Compound, Symmetry, Functional, Result
RbK2AsO4, I-42m, DFT (r2SCAN), V_zz(Rb) -6.55 ×10²¹ V/m²; asymmetry parameter of the electric field gradient at Rb 0.00; Rb NQCC (absolute value) 21.1 MHz; highest NQR transition frequency for Rb 10.6 MHz; V_zz(K) 4.89 ×10²¹ V/m²; asymmetry parameter of the electric field gradient at K 0.00
MnRuRh4, P4/mmm, DFT (r2SCAN), V_zz(Mn) -1.35 ×10²¹ V/m²; asymmetry parameter of the electric field gradient at Mn 0.00; Mn NQCC (absolute value) 10.7 MHz; highest NQR transition frequency for Mn 3.22 MHz; V_zz(Ru) -1.21 ×10²¹ V/m²; asymmetry parameter of the electric field gradient at Ru 0.00
Ca2Ag3Zn, Fmmm, DFT (r2SCAN), V_zz(Zn) 6.71 ×10²¹ V/m²; asymmetry parameter of the electric field gradient at Zn 0.02; Zn NQCC (absolute value) 19.8 MHz; highest NQR transition frequency for Zn 5.93 MHz
Hf4FeAl, P4/mcc, DFT (r2SCAN), V_zz(Hf) 16.2 ×10²¹ V/m²; asymmetry parameter of the electric field gradient at Hf 0.65; Hf NQCC (absolute value) 1316 MHz; highest NQR transition frequency for Hf 270 MHz; V_zz(Fe) -5.29 ×10²¹ V/m²; asymmetry parameter of the electric field gradient at Fe 0.00
Sc6Pd2S, P2_1/c, DFT (r2SCAN), V_zz(S) -0.80 ×10²¹ V/m²; asymmetry parameter of the electric field gradient at S 0.29; S NQCC (absolute value) 1.34 MHz; highest NQR transition frequency for S 0.680 MHz
TlSrLaCl6, P-31c, r²SCAN+rVV10, V_zz(La) 4.17 ×10²¹ V/m²; asymmetry parameter of the electric field gradient at La 0.00; La NQCC (absolute value) 20.8 MHz; highest NQR transition frequency for La 4.45 MHz; V_zz(Cl) -2.87 ×10²¹ V/m²; asymmetry parameter of the electric field gradient at Cl 0.45
MgPd3Ag, C2/c, DFT (r2SCAN), V_zz(Mg) -0.47 ×10²¹ V/m²; asymmetry parameter of the electric field gradient at Mg 0.25; Mg NQCC (absolute value) 2.25 MHz; highest NQR transition frequency for Mg 0.668 MHz; V_zz(Ag) -4.23 ×10²¹ V/m²; asymmetry parameter of the electric field gradient at Ag 0.46
YCuIn2, I4/mmm, DFT (r2SCAN), V_zz(Y) 1.46 ×10²¹ V/m²; asymmetry parameter of the electric field gradient at Y 0.00; V_zz(Cu) 0.04 ×10²¹ V/m²; asymmetry parameter of the electric field gradient at Cu 0.00; Cu NQCC (absolute value) 0.222 MHz; highest NQR transition frequency for Cu 0.111 MHz
bismuth platinate (Bi2Pt2O7), Fd-3m, DFT (r2SCAN), V_zz(Bi) -16.8 ×10²¹ V/m²; asymmetry parameter of the electric field gradient at Bi 0.00; Bi NQCC (absolute value) 171 MHz; highest NQR transition frequency for Bi 28.5 MHz
CaYAl4, F-43m, DFT (r2SCAN), V_zz(Ca) 0.00 ×10²¹ V/m²; V_zz(Y) 0.00 ×10²¹ V/m²; V_zz(Al) 0.96 ×10²¹ V/m²; asymmetry parameter of the electric field gradient at Al 0.00; Al NQCC (absolute value) 3.42 MHz; highest NQR transition frequency for Al 1.02 MHz
YRhNpO6, P-31c, r²SCAN+U, V_zz(Y) -4.62 ×10²¹ V/m²; asymmetry parameter of the electric field gradient at Y 0.00; V_zz(Rh) -3.84 ×10²¹ V/m²; asymmetry parameter of the electric field gradient at Rh 0.00; V_zz(O) 7.19 ×10²¹ V/m²; asymmetry parameter of the electric field gradient at O 0.71
SrLaAgSe3, Pnma, r²SCAN+rVV10, V_zz(La) 2.92 ×10²¹ V/m²; asymmetry parameter of the electric field gradient at La 0.64; La NQCC (absolute value) 14.6 MHz; highest NQR transition frequency for La 2.99 MHz
Y2Co5GaB2, P4/mbm, DFT (r2SCAN), V_zz(B) 0.19 ×10²¹ V/m²; asymmetry parameter of the electric field gradient at B 0.12; B NQCC (absolute value) 0.191 MHz; highest NQR transition frequency for B 0.096 MHz
ordered W0.75Mo0.25Te1.5Se0.5, P-6m2, r²SCAN+rVV10, V_zz(Mo) -5.82 ×10²¹ V/m²; asymmetry parameter of the electric field gradient at Mo 0.00; Mo NQCC (absolute value) 3.10 MHz; highest NQR transition frequency for Mo 0.929 MHz; V_zz(Se) -11.0 ×10²¹ V/m²; asymmetry parameter of the electric field gradient at Se 0.00
B20 FeGe, P213, DFT (r2SCAN), V_zz(Fe) -1.17 ×10²¹ V/m²; asymmetry parameter of the electric field gradient at Fe 0.58; V_zz(Ge) -7.68 ×10²¹ V/m²; asymmetry parameter of the electric field gradient at Ge 0.08; Ge NQCC (absolute value) 36.4 MHz; highest NQR transition frequency for Ge 6.06 MHz
Rb2KInBr6, P2_1/c, r²SCAN+rVV10, V_zz(Rb) -1.76 ×10²¹ V/m²; asymmetry parameter of the electric field gradient at Rb 0.24; Rb NQCC (absolute value) 5.67 MHz; highest NQR transition frequency for Rb 2.86 MHz; V_zz(K) 0.47 ×10²¹ V/m²; asymmetry parameter of the electric field gradient at K 0.45
TiTaCo, Fddd, DFT (r2SCAN), V_zz(Ti) -3.09 ×10²¹ V/m²; asymmetry parameter of the electric field gradient at Ti 0.88; Ti NQCC (absolute value) 18.4 MHz; highest NQR transition frequency for Ti 3.62 MHz; V_zz(Ta) 17.7 ×10²¹ V/m²; asymmetry parameter of the electric field gradient at Ta 0.87
MnP4O12, Pbcn, r²SCAN+U, V_zz(Mn) 0.88 ×10²¹ V/m²; asymmetry parameter of the electric field gradient at Mn 0.40; Mn NQCC (absolute value) 7.03 MHz; highest NQR transition frequency for Mn 2.05 MHz
Sc3Mg, Immm, DFT (r2SCAN), V_zz(Mg) 0.08 ×10²¹ V/m²; asymmetry parameter of the electric field gradient at Mg 0.23; Mg NQCC (absolute value) 0.390 MHz; highest NQR transition frequency for Mg 0.116 MHz
NiZnSi, P4/nmm, DFT (r2SCAN), V_zz(Ni) 0.30 ×10²¹ V/m²; asymmetry parameter of the electric field gradient at Ni 0.00; Ni NQCC (absolute value) 1.19 MHz; highest NQR transition frequency for Ni 0.595 MHz; V_zz(Zn) -4.62 ×10²¹ V/m²; asymmetry parameter of the electric field gradient at Zn 0.00
YPdZn4, F-43m, DFT (r2SCAN), V_zz(Y) 0.00 ×10²¹ V/m²; V_zz(Pd) 0.00 ×10²¹ V/m²; V_zz(Zn) -1.77 ×10²¹ V/m²; asymmetry parameter of the electric field gradient at Zn 0.00; Zn NQCC (absolute value) 5.21 MHz; highest NQR transition frequency for Zn 1.56 MHz
TlSrTeI, R3m, r²SCAN+rVV10, V_zz(Te) 0.94 ×10²¹ V/m²; asymmetry parameter of the electric field gradient at Te 0.00; V_zz(I) 0.51 ×10²¹ V/m²; asymmetry parameter of the electric field gradient at I 0.00; I NQCC (absolute value) 8.43 MHz; highest NQR transition frequency for I 2.53 MHz
LaAcS3, Pnma, r²SCAN+rVV10, V_zz(La) -4.32 ×10²¹ V/m²; asymmetry parameter of the electric field gradient at La 0.83; La NQCC (absolute value) 21.5 MHz; highest NQR transition frequency for La 4.26 MHz; V_zz(Ac) -17.3 ×10²¹ V/m²; asymmetry parameter of the electric field gradient at Ac 0.49
Sr4SbPO, I4mm, r²SCAN+rVV10, V_zz(O) 2.78 ×10²¹ V/m²; asymmetry parameter of the electric field gradient at O 0.00; O NQCC (absolute value) 1.72 MHz; highest NQR transition frequency for O 0.517 MHz